According to PBEsol on r2SCAN geometries, the As primary knock-on atom (PKA) in ordered In0.5Ga0.5As (CuAu-ordered ZB, first shell 2 Ga and 2 In, 144 atoms per supercell, 0 K, recoil direction roughly 3° from [1-11], 5° off the closest bond, b = 0.2 Å from the Ga atom 2.5 Å downstream, single run, ER = 9.95 eV) (remark: not checked against measurements) has a trajectory's peak potential energy above that of the defect-free crystal of 6.93 eV.
At the RPBE on r2SCAN geometries level, the N primary knock-on atom (PKA) in BN (#216) (184-atom simulation box at 0 K, one trajectory at recoil energy 29.7 eV, 4 bonded B neighbours, knock-on direction tilted approx. 3° from [100] and 52° from the direction towards one of them, N atom 3.6 Å forward along the recoil axis and 0.2 Å off it) (remark: not checked against measurements) shows a trajectory's peak potential energy above that of the defect-free crystal of 23.91 eV.
At the r2SCAN molecular dynamics level, a recoiling Te atom in Sb2Te3 (tetradymite structure, bonded to 6 Sb, 140-atom cell at 0 K, at r2SCAN+rVV10's lattice, kicked about 3° off [10-10], 36° from pointing at a bonded neighbour, on a line that passes 1.9 Å from the Sb atom 2.6 Å ahead, one trajectory after a recoil of 10.9 eV) shows a potential energy relative to the perfect crystal at 883.09 fs of 4.56 eV.
At the r2SCAN molecular dynamics level, the O primary knock-on atom (PKA) in InGaZnO4 (layered Ga/Zn-ordered structure (b < a < c), PKA bonded to 3 In and 1 Zn, 182-atom supercell at 0 K, recoil about 3° off [100], 60° from aiming at a bonded neighbour, passing 0.9 Å from the In atom 3.9 Å ahead, one trajectory after a 14.3 eV recoil) (remark: may depend on the k-points and the cell's size) shows a potential energy relative to the perfect crystal at 311.75 fs of 8.76 eV.